First-principles data

amorphous TiO2–Ta2O5–Nb2O5 (75 mol% TiO2, 13.1 mol% Ta2O5, 11.9 mol% Nb2O5) was studied in r2SCAN+rVV10 (remark: a learned potential made the glass), where its minimum thermal conductivity at 300 K (Cahill-Pohl model) equals 1.0 W/mK, its high-T Cahill-Watson-Pohl minimum thermal conductivity equals 1.1 W/mK, its P-wave velocity VP equals 5.31 km/s and its shear-wave velocity VS equals 2.86 km/s.
amorphous Si66Al34 oxide was studied in r2SCAN+rVV10 (remark: a learned potential made the glass), where its minimum thermal conductivity at 300 K (Cahill-Pohl model) equals 1.1 W/mK, its high-T Cahill-Watson-Pohl minimum thermal conductivity equals 1.3 W/mK, its P-wave velocity VP equals 6.36 km/s and its shear-wave velocity VS equals 3.69 km/s.
amorphous Ge30Sb8Se35Te27 was studied in r2SCAN+rVV10 (remark: a learned potential made the glass; its conductivities tend to be high), where its minimum thermal conductivity at 300 K (Cahill-Pohl model) equals 0.26 W/mK, its high-T Cahill-Watson-Pohl minimum thermal conductivity equals 0.27 W/mK, its P-wave velocity VP equals 2.30 km/s and its shear-wave velocity VS equals 1.25 km/s.
Within r2SCAN+rVV10, amorphous SiO2–B2O3–ZnO (65.9 mol% SiO2, 22 mol% B2O3, 12.2 mol% ZnO) (remark: a learned potential made the glass; the cells have voids) is found to have a minimum thermal conductivity at 300 K (Cahill-Pohl model) of 0.95 W/mK, a high-T Cahill-Watson-Pohl minimum thermal conductivity of 1.1 W/mK, a P-wave velocity VP of 5.13 km/s and a shear-wave velocity VS of 2.97 km/s.
amorphous Si oxynitride with 25% N was studied in r2SCAN+rVV10 (remark: a learned potential made the glass; the cells have voids), where its minimum thermal conductivity at 300 K (Cahill-Pohl model) equals 1.2 W/mK, its high-T Cahill-Watson-Pohl minimum thermal conductivity equals 1.4 W/mK, its P-wave velocity VP equals 6.77 km/s and its shear-wave velocity VS equals 3.99 km/s.
Within r2SCAN+rVV10, amorphous ZnO–Al2O3–In2O3 (88.9 mol% ZnO, 8.3 mol% Al2O3, 2.8 mol% In2O3) (remark: a learned potential made the glass) is found to have a minimum thermal conductivity at 300 K (Cahill-Pohl model) of 0.99 W/mK, a high-T Cahill-Watson-Pohl minimum thermal conductivity of 1.1 W/mK, a P-wave velocity VP of 5.36 km/s and a shear-wave velocity VS of 2.63 km/s.
amorphous Si95N5 (2.297 g/cc) was studied in r2SCAN+rVV10 (remark: a learned potential made the glass), where its minimum thermal conductivity at 300 K (Cahill-Pohl model) equals 1.1 W/mK, its high-T Cahill-Watson-Pohl minimum thermal conductivity equals 1.3 W/mK, its P-wave velocity VP equals 7.77 km/s and its shear-wave velocity VS equals 4.56 km/s.
Within r2SCAN+rVV10, amorphous Sb25Se44S31 (remark: a learned potential made the glass; its conductivities tend to be high) is found to have a minimum thermal conductivity at 300 K (Cahill-Pohl model) of 0.28 W/mK, a high-T Cahill-Watson-Pohl minimum thermal conductivity of 0.28 W/mK, a P-wave velocity VP of 2.32 km/s and a shear-wave velocity VS of 1.24 km/s.
Within r2SCAN+rVV10, amorphous Si64Ge36 oxide (remark: a learned potential made the glass) is found to have a minimum thermal conductivity at 300 K (Cahill-Pohl model) of 0.91 W/mK, a high-T Cahill-Watson-Pohl minimum thermal conductivity of 1.0 W/mK, a P-wave velocity VP of 5.05 km/s and a shear-wave velocity VS of 3.05 km/s.
amorphous Ta2O5–Sc2O3 (89 mol% Ta2O5, 11 mol% Sc2O3) was studied in r2SCAN+rVV10 (remark: a learned potential made the glass), where its minimum thermal conductivity at 300 K (Cahill-Pohl model) equals 0.78 W/mK, its high-T Cahill-Watson-Pohl minimum thermal conductivity equals 0.84 W/mK, its P-wave velocity VP equals 4.06 km/s and its shear-wave velocity VS equals 2.28 km/s.
Within r2SCAN+rVV10, amorphous Zr0.88Y0.12O1.34N0.4 (remark: a learned potential made the glass) is found to have a minimum thermal conductivity at 300 K (Cahill-Pohl model) of 1.0 W/mK, a high-T Cahill-Watson-Pohl minimum thermal conductivity of 1.2 W/mK, a P-wave velocity VP of 6.00 km/s and a shear-wave velocity VS of 3.09 km/s.
Within r2SCAN+rVV10, amorphous Ge23Se53S24 (at.%) (remark: a learned potential made the glass; its conductivities tend to be high) is found to have a minimum thermal conductivity at 300 K (Cahill-Pohl model) of 0.26 W/mK, a high-T Cahill-Watson-Pohl minimum thermal conductivity of 0.26 W/mK, a P-wave velocity VP of 2.17 km/s and a shear-wave velocity VS of 1.18 km/s.
amorphous La2O3–Ta2O5 (60 mol% La2O3, 40 mol% Ta2O5) was studied in r2SCAN+rVV10 (remark: a learned potential made the glass), where its minimum thermal conductivity at 300 K (Cahill-Pohl model) equals 0.72 W/mK, its high-T Cahill-Watson-Pohl minimum thermal conductivity equals 0.77 W/mK, its P-wave velocity VP equals 4.22 km/s and its shear-wave velocity VS equals 2.16 km/s.
Within r2SCAN+rVV10, amorphous Al2O3–TiO2–ZrO2 (41.8 mol% Al2O3, 41.1 mol% TiO2, 17 mol% ZrO2) (remark: a learned potential made the glass) is found to have a minimum thermal conductivity at 300 K (Cahill-Pohl model) of 1.3 W/mK, a high-T Cahill-Watson-Pohl minimum thermal conductivity of 1.6 W/mK, a P-wave velocity VP of 7.03 km/s and a shear-wave velocity VS of 3.73 km/s.
amorphous TiO2–Nb2O5–Ta2O5 (80.2 mol% TiO2, 16.2 mol% Nb2O5, 3.6 mol% Ta2O5) was studied in r2SCAN+rVV10 (remark: a learned potential made the glass), where its minimum thermal conductivity at 300 K (Cahill-Pohl model) equals 1.0 W/mK, its high-T Cahill-Watson-Pohl minimum thermal conductivity equals 1.2 W/mK, its P-wave velocity VP equals 5.46 km/s and its shear-wave velocity VS equals 2.89 km/s.
Within r2SCAN+rVV10, amorphous Ge43Te38Se19 (at.%) (remark: a learned potential made the glass; its conductivities tend to be high) is found to have a minimum thermal conductivity at 300 K (Cahill-Pohl model) of 0.30 W/mK, a high-T Cahill-Watson-Pohl minimum thermal conductivity of 0.31 W/mK, a P-wave velocity VP of 2.55 km/s and a shear-wave velocity VS of 1.42 km/s.
Within r2SCAN+rVV10, amorphous TiO2–SiO2–Ta2O5 (49.7 mol% TiO2, 37.3 mol% SiO2, 13 mol% Ta2O5) (remark: a learned potential made the glass) is found to have a minimum thermal conductivity at 300 K (Cahill-Pohl model) of 0.92 W/mK, a high-T Cahill-Watson-Pohl minimum thermal conductivity of 1.0 W/mK, a P-wave velocity VP of 4.71 km/s and a shear-wave velocity VS of 2.77 km/s.
Within r2SCAN+rVV10, amorphous HfO2–BaO (90 mol% HfO2, 10 mol% BaO) (remark: a learned potential made the glass) is found to have a minimum thermal conductivity at 300 K (Cahill-Pohl model) of 0.83 W/mK, a high-T Cahill-Watson-Pohl minimum thermal conductivity of 0.91 W/mK, a P-wave velocity VP of 4.51 km/s and a shear-wave velocity VS of 2.34 km/s.
Within r2SCAN+rVV10, amorphous Si51Li34Ge15 oxide (remark: a learned potential made the glass) is found to have a minimum thermal conductivity at 300 K (Cahill-Pohl model) of 1.1 W/mK, a high-T Cahill-Watson-Pohl minimum thermal conductivity of 1.2 W/mK, a P-wave velocity VP of 5.65 km/s and a shear-wave velocity VS of 3.23 km/s.
amorphous HfO2–Ta2O5 (78.8 mol% HfO2, 21.2 mol% Ta2O5) was studied in r2SCAN+rVV10 (remark: a learned potential made the glass), where its minimum thermal conductivity at 300 K (Cahill-Pohl model) equals 0.88 W/mK, its high-T Cahill-Watson-Pohl minimum thermal conductivity equals 0.96 W/mK, its P-wave velocity VP equals 4.46 km/s and its shear-wave velocity VS equals 2.40 km/s.
amorphous TiO2–ZrO2–TeO2 (35 mol% TiO2, 6 mol% ZrO2, 59 mol% TeO2) was studied in r2SCAN+rVV10 (remark: a learned potential made the glass), where its minimum thermal conductivity at 300 K (Cahill-Pohl model) equals 0.73 W/mK, its high-T Cahill-Watson-Pohl minimum thermal conductivity equals 0.78 W/mK, its P-wave velocity VP equals 3.87 km/s and its shear-wave velocity VS equals 2.19 km/s.
amorphous H32N31B22Si15 at 2.492 g/cm³ was studied in r2SCAN+rVV10 (remark: a learned potential made the glass), where its minimum thermal conductivity at 300 K (Cahill-Pohl model) equals 1.9 W/mK, its high-T Cahill-Watson-Pohl minimum thermal conductivity equals 3.1 W/mK, its P-wave velocity VP equals 10.1 km/s and its shear-wave velocity VS equals 5.75 km/s.
amorphous H25N35Si40 (2.355 g/cc) was studied in r2SCAN+rVV10 (remark: a learned potential made the glass), where its minimum thermal conductivity at 300 K (Cahill-Pohl model) equals 1.4 W/mK, its high-T Cahill-Watson-Pohl minimum thermal conductivity equals 1.9 W/mK, its P-wave velocity VP equals 8.06 km/s and its shear-wave velocity VS equals 4.72 km/s.
amorphous ZrO2–HfO2–La2O3 (55.6 mol% ZrO2, 33.3 mol% HfO2, 11.1 mol% La2O3) was studied in r2SCAN+rVV10 (remark: a learned potential made the glass), where its minimum thermal conductivity at 300 K (Cahill-Pohl model) equals 0.90 W/mK, its high-T Cahill-Watson-Pohl minimum thermal conductivity equals 1.0 W/mK, its P-wave velocity VP equals 5.10 km/s and its shear-wave velocity VS equals 2.50 km/s.